DFT results

## slab model of the tetragonal HfO$_{2}$ (101) surface (P42/nmc, free-standing, 5 cation layers), indexed on a 3.6 × 3.6 × 5.2 Å cell, with 4 H2O taken up on each face per 45 Å² cell
r²SCAN+rVV10 results
remark: not checked against measurements; it may have no barrier to the lower form; some molecules are loosely bound and turn easily; sensitive to the arrangement of H; only metastable
average cation–OH bond length for OH coordinated to 1 cation on the lower-vacuum-level face: 2.11 Å
atoms-in-molecules (AIM) charge averaged over OH species bonded to 1 cation on the face with the lower-lying vacuum level: -0.68 e
⟨d(OH–cation)⟩ for OH shared by 2 cations (lower-vacuum-level surface): 2.17 Å
average partial charge (Bader) on OH attached to 2 cations on the face where the vacuum level is lower: -0.69 e
mean Bader charge of H2O bound to no cations (at the face with the lower vacuum level): -0.01 e
average cation–H$_{2}$O bond length for H$_{2}$O coordinated to 1 cation on the lower-vacuum-level face: 2.27 Å

## amorphous Ga-Zn-O with Ga:Zn = 5:1, O atom (neighbours Ga at 1.93 Å (which has 5 O), Ga at 1.93 Å (4 O), Ga at 2.00 Å (5 O); 2.69 Å from the defect) at an O vacancy holding one H (charge +1; as H on metal; the missing O was bonded to 3 Ga; nearest metals Ga at 1.8 Å, Ga at 2.2 Å, Ga at 2.4 Å, Ga at 3.3 Å and Ga at 3.5 Å)
LAK ΔSCF on r²SCAN geometries results
remark: not checked against measurements; a learned potential made the glass; without the cell's charged background, about 0.2 eV higher per unit of positive charge
O 1s core-level shift (CLS) from the mean O binding energy in the pristine film: 0.28 eV

## amorphous InGaZnO$_{4}$ with a low mass density of 5.24 g cm⁻³, In atom (bonded to 6 O; 3.85 Å from the defect) at an O vacancy holding two H (charge +2; as one H on metal and a hydroxyl; the missing O was bonded to 2 Ga and 1 Zn; nearest metals Ga at 1.8 Å, Zn at 2.0 Å, Ga at 2.7 Å, Zn at 3.1 Å and Zn at 3.6 Å)
HSE06 on r²SCAN geometries results
remark: such values missed their lab check, which had only other elements; a learned potential made the glass
QCC C_Q for In-115: 229 MHz

## amorphous oxide with a metal composition of In:Ga:Zn = 2:2:1, O atom (bonded to 1 In, 2 Ga and 1 Zn; 3.52 Å from the defect) at interstitial H (charge +1; as a hydroxyl; nearest metals Ga at 2.4 Å, Zn at 2.6 Å, In at 2.7 Å, Ga at 2.8 Å and In at 2.9 Å)
HSE06 on r²SCAN geometries results
remark: such values missed their lab check; a learned potential made the glass
oxygen-17 quadrupolar coupling C_Q: -2.54 MHz

## reaction Rh(CH3C(O)CHC(CH2)O)(acac)2* → Rh(acac)2* + CH3C(O)CHC(CH2)O* on Rh(211), acac: acetylacetonate
rev-vdW-DF2 results
remark: this method missed its lab check
activation barrier relative to the adsorbed reactant: 0.84 eV

## beta-Ga$_{2}$O$_{3}$ (space group C2/m, #12), Ga-site Co, charge +1, spin 1/2, on the Ga site with 6 O at a mean 2.00 Å, about Cs symmetry, nucleus: O with 3 Ga at 1.91 to 2.10 Å and 1 Co at 1.95 Å, 1.95 Å from the atom with the most spin, mean of 2 alike
DD-PBE0 on HSE06 geometries results
isotropic ¹⁷O hyperfine constant A$_{iso}$: -0.03 MHz
¹⁷O dipolar hyperfine coupling T (A∥ = a$_{iso}$ + 2T): 5.65 MHz
oxygen-17 quadrupole coupling constant (QCC): -4.19 MHz
net spin within the atom's Voronoi cell: -0.033 electrons

## amorphous Si$_{3}$N$_{4}$ terminated with 4.3 F atoms and 4.3 NH groups per nm², etch step (*N)SiF3 + COF2(g) → *N(COF) + SiF4(g) (COF2 breaking the last Si-N back bond; once the site has reacted with 2 HF), at the Si that starts bonded to F at 1.57, F at 1.58, F at 1.58 and N at 1.67 Å, whose 1.67 Å bond breaks, 1.16 nm² cell
rev-vdW-DF2//r²SCAN+rVV10 results
remark: r2SCAN+rVV10 missed its lab check on barriers; its edge-sharing tetrahedra may be unusually reactive; one patch of a glass that a learned potential made; one site of one small amorphous model; the surface is metastable, as it has a lower form
E(TS) − E(adsorbed reactants): 1.99 eV
energy of the transition state with respect to the infinitely separated reactants: 1.57 eV
transition-state energy relative to the adsorbed products: 2.84 eV

## α-quartz SiO2 (space group P3221), Cr on Si's site, charge -2, spin 2, about C2 symmetry
PBEsol on HSE06 geometries results
summed spin population Σρ(Cr): 3.57 electrons
summed spin population Σρ(O): 0.39 electrons
summed spin population Σρ(Si): 0.04 electrons

## gas-phase dissociation GaMeI2 → GaMeI + I
ωB97M-V//ωB97X-D3(BJ) results
remark: not checked against measurements
bond cleavage energy at 0 K: 2.99 eV

## amorphous oxide with a metal composition of In:Ga:Zn = 1:2:1, O atom (bonded to 3 Ga at 1.87 to 1.96 Å), defect-free, quenched sample 1
r²SCAN results
remark: such values missed their lab check; a learned potential made the glass
oxygen-17 quadrupolar coupling C_Q: 4.32 MHz
EFG asymmetry parameter η: 0.24

## gaseous AsFCl2, name: dichlorofluoroarsine
binary-encounter-Bethe (BEB) theory on Hartree-Fock orbitals with an ωB97M-V threshold results
remark: not checked against measurements
electron-impact TICS at 12 eV: 0.0881 Å²
electron-impact TICS at 15 eV: 0.900 Å²
electron-impact TICS at 20 eV: 3.07 Å²
electron-impact TICS at 30 eV: 6.29 Å²
electron-impact TICS at 50 eV: 9.08 Å²
electron-impact TICS at 70 eV: 9.75 Å²

## SiC (space group P63mc), 4H polytype, in shear on (0001) along [1-100], other stresses relaxed
HSE06 on r²SCAN geometries results
remark: on a coarse k-mesh that may miss the band edges
band gap at the r2SCAN maximum stress: 0.29 eV

## m-ZrO$_{2}$, H in an interstitial position adjacent to O-site N, charge -1, spin 1/2, on the O site with 3 Zr at a mean 2.09 Å, about C1 symmetry, nucleus: Zr with 7 O at 2.03 to 2.28 Å, 3.35 Å from the atom with the most spin
PBEsol on HSE06 geometries results
remark: hardly checked against measurements for such a metal; this charge is never the stable one; much of the isotropic part may be the PAW potential's error; the isotropic part is numerically unsure by about 3 MHz; the orbital term is left out, and may be large; the isotropic part lacks core polarization
isotropic hyperfine parameter a for zirconium-91: 7.78 MHz

## Cu2O(100) with 5.6 bridging OH per nm² (a model of copper's native oxide), carrying the product of O-H* + MoCl5 → O-MoCl4* + HCl, reaction MoCl4* + H2 → MoHCl3* + HCl, 1.43 nm² cell
optB88-vdW//r²SCAN+rVV10 results
remark: not checked against measurements
final-state energy with products adsorbed, relative to reactants at infinite separation: 1.07 eV
ΔE$_{rxn}$ (separated reactants → separated products): 1.37 eV
desorption energy of the gaseous by-product: 0.30 eV

## bare Ru(0001) slab, reaction C6H15O3Si* + H2O → Si(nPr)(OMe)3 + OH* at a full inhibitor layer of trimethoxy(propyl)silane (bound by Si(nPr)(OMe)3 → SiC6H15O3* + ½ H2; 1.9 per nm²), 1.57 nm² cell, gas at 10 Pa
transition-state theory on rev-vdW-DF2//r²SCAN+rVV10 results
remark: r2SCAN+rVV10 missed its lab check on layers' densities and losses
Arrhenius E$_{a}$ of the reaction from the adsorbed state at 250 °C: 0.83 eV
log10 of the first-order rate constant for reaction of the adsorbed species, in s⁻¹, at 250 °C: 4.5
log10 of the reverse rate constant in s⁻¹ at 250 °C: 1.0
E$_{a}$,des of the gaseous product at 250 °C (Arrhenius): 0.86 eV
log10 k$_{des}$ (k$_{des}$ in s⁻¹) for the gaseous product at 250 °C: 12.2
decadic logarithm of the reaction probability per incident molecule at 250 °C: -10.8

## Si(100)-(2×1) surface with one OH and one H per dimer and all OH groups aligned on one side of the row, reaction Si-H* + SiMe3(NMe2) → Si-SiMe3* + HNMe2 (SiMe3(NMe2) = (dimethylamino)trimethylsilane), 1.18 nm² cell
r²SCAN+rVV10 results
d$_{TS}$(H–N) of the bond formed in the reaction: 1.02 Å
Si-Si separation at the saddle point (bond formed in the reaction): 2.57 Å
Si–H separation at the saddle point for the bond that breaks: 2.69 Å
lower bound for the imaginary normal-mode frequency of the first-order saddle point: 54 cm^-1

## subsurface N interstitial at the Al-terminated θ-CuAl$_{2}$(001) surface, the most weakly bound atom of an adsorbed layer of 9.6 N atoms/nm² (7 per cell), with the others left on the surface, most stable site up to 2.15 Å deep
r²SCAN+rVV10 on rescaled rev-vdW-DF2 geometries results
remark: the same calculation in rev-vdW-DF2 missed its lab check on pure metals; the layer reconstructs the surface, and other reconstructions may be lower; a whole plane shifted sideways, so it may depend on the slab's size; metastable, as a structure with another adatom moved lies lower; reference state: metastable, as a structure with another adatom moved lies lower
relative energy (on-surface nitrogen taken as zero): -0.61 eV

## hcp Ru(0001) / about 10 Å of melt-quenched TaN / fcc Cu(111) junction, the lowest in energy of 3 small samples, listed from the bottom up, matched at 12:13 surface cells, strained by up to 1.4%, each crystal's close-packed rows turned from the last one's by 16°
r²SCAN results
remark: this method missed its lab check; a learned potential made the glass
rigid W$_{sep}$ at the weakest rigid cut: 2.73 J/m^2
relaxed work of separation at the weakest rigid cut: 2.25 J/m^2
rigid W$_{sep}$ at the lower Ru/TaN interface: 5.66 J/m^2
rigid work of separation between the TaN and the upper Cu: 2.73 J/m^2

## decomposition of surface-bound CCCC to 2 surface-bound C2 fragments on aluminum/cobalt-terminated CoAl(110)
r²SCAN+rVV10//rev-vdW-DF2 results
remark: the same calculation in rev-vdW-DF2 missed its lab check; the energy of spin polarization is rev-vdW-DF2's; the slab's lower magnetic state isn't used
activation barrier relative to the adsorbed reactant: 1.90 eV

## the gas-phase oxidative addition Rh(Me-amd)(CO) + H2O → RhH(Me-amd)(OH)(CO), Me-amd: N,N'-dimethylacetamidinate
transition-state theory with Eckart tunneling on ωB97M-V//ωB97X-D3(BJ) results
remark: this method missed its lab check on rates; may be far slower at low pressure
high-pressure-limit log₁₀(reaction efficiency per collision) at 100 °C: -8.1
high-pressure-limit log₁₀(reaction efficiency per collision) at 200 °C: -7.4
high-pressure-limit log₁₀(reaction efficiency per collision) at 300 °C: -6.9
high-pressure-limit log₁₀(reaction efficiency per collision) at 400 °C: -6.5

## the reaction SiClI2* → SiI2* + Cl* on Si-terminated C49-TiSi2(021) (axes a < c < b)
harmonic transition-state theory on RPBE//rev-vdW-DF2 results
remark: the surface itself rearranges; an adsorbate has partly split; the barrier may be far too high, as the path may not begin at the reactant's lowest pose
log10(k$_{f}$/s⁻¹) at 200 °C: 8.6
log10(k$_{f}$/s⁻¹) at 300 °C: 9.3
log10(k$_{f}$/s⁻¹) at 400 °C: 9.8

## gas-phase reaction e + P(SH) → P⁺ + SH + 2e
r²SCAN-D4//ωB97X-D3(BJ) results
remark: not checked against measurements; a ground state's spin is unsure
thermodynamic threshold (T = 0 K): 13.47 eV

## gaseous MoMe(CO)2, name: dicarbonyl(methyl)molybdenum
ωB97M-V//ωB97X-D3(BJ) results
remark: not checked against measurements; a ground state's spin is unsure
EA_adiab: 1.53 eV
anion vertical detachment energy: 2.37 eV

## reaction SiCl$_{3}$N(CH$_{3}$)$_{2}$* → N(CH$_{3}$)$_{2}$* + SiCl$_{3}$* on Si-terminated PtSi(011) (axes b < a < c)
r²SCAN+rVV10//rev-vdW-DF2 results
remark: not checked against measurements
reaction energy E$_{rxn}$, non-interacting separate adsorbates: -1.13 eV

## CH$_{3}$CN–NiSi(010) adsorption system (nickel/silicon surface termination, Miller indices in the b < a < c setting)
rev-vdW-DF2 results
shortest C–Si bond length between adsorbate and surface: 1.96 Å
shortest N–Si bond length between adsorbate and surface: 1.75 Å
intra-adsorbate C–H bond length: 1.10 Å
internal C-C bond length of the adsorbate: 1.50 Å
intra-adsorbate C–N bond length: 1.28 Å

## GB diffusion of Pt in fcc Cu, Σ9 (221)[1$\bar{1}$0] symmetric tilt boundary
r²SCAN results
remark: this method missed its lab check
migration barrier of the Pt_Cu–V_Cu complex in the [1$\bar{1}$0] direction: 0.65 eV
migration barrier of the Pt_Cu–V_Cu complex in the [11$\bar{4}$] direction: 0.65 eV
Pt interstitial(cy) migration barrier along [1$\bar{1}$0]: 0.60 eV

## loss of one H atom from adsorbed CNH to the W(110) surface, leaving CN* and H*
rev-vdW-DF2 results
remark: not checked against measurements
reaction energy E$_{rxn}$, non-interacting separate adsorbates: -0.83 eV

## Au$_{2}$Y (space group I4/mmm, #139)
r²SCAN + Boltzmann transport results
remark: this method missed its lab check
ρ$_{a}$(373 K), phonon-limited: 15.4 micro-ohm cm
ρ$_{c}$(373 K), phonon-limited: 11.4 micro-ohm cm
average electrical resistivity over crystal directions at 373 K, phonon scattering only: 13.8 micro-ohm cm

## Ag (space group Fm-3m), in shear on (110) along [1-10], other stresses relaxed
PBEsol results
remark: not checked against measurements
engineering shear strain at peak shear stress: 14 %

## nitrogen substituted on the oxygen site at the 180° domain wall on (100) in ferroelectric Pca2_1 Hf$_{0.5}$Zr$_{0.5}$O$_{2}$, with the tetragonal pattern reversed and the polar layers in register, cations ordered in planes that alternate along c, charge -1, defect at (0.25, 0.25, 0.25) of the non-polar parent's cell, 4-fold O site, one defect per 51 Å² of wall
LDA on r²SCAN+rVV10 geometries results
remark: not checked against measurements; a lower state, in which the wall leaves or distant rows reverse, isn't counted; uncorrected for its images' field, which can attract the wall
defect-to-DW binding energy (positive means attraction): -0.016 eV

## two-atom system of uncharged Y and Sn in free space, lowest electronic state found, the interaction energy over the bare nuclei's repulsion
scalar-relativistic r²SCAN results
remark: not checked against measurements
screening function χ at an internuclear separation of 0.7 Å: 0.0244
screening function χ at an internuclear separation of 0.8 Å: 0.0167
screening function χ at an internuclear separation of 0.9 Å: 0.0116
screening function χ at an internuclear separation of 1 Å: 0.00831
screening function χ at an internuclear separation of 1.1 Å: 0.00608
screening function χ at an internuclear separation of 1.2 Å: 0.00450

## NH$_{2}$OH + Mo(O)$_{2}$(OH)(OMo(O)$_{2}$(OH)) → Mo(O)$_{2}$(OH)(ONH$_{2}$) + Mo(O)$_{2}$(OH)$_{2}$ (in water), undissociated molecules at 1 mol/L in pure water, no explicit solvent
ωB97M-V/C-PCM//B3LYP-D4 results
remark: checked against only a few measurements
reaction Gibbs energy Δ$_{r}$G at 25 °C: -34.0 kJ mol⁻¹